DFT results

DFT-PBEsol gives antifluorite Li2Te (remark: without LO-TO splitting) a highest phonon wavenumber at q = 0 (without LO–TO splitting) of 305 cm⁻¹. DFT (LDA) predicts that SnWTe4 [P-6m2] has an E_f of 0.06 eV per atom. MACE-MPA-0 (machine-learned potential) predicts that TiWO5 [I4mm] (remark: without LO-TO splitting) has a highest phonon wavenumber at q = 0 (without LO–TO splitting) of 919 cm⁻¹. DFT-r2SCAN predicts that Ni2Zn2OF6 [Fd-3m] has a net magnetization of 0.00 μB/atom.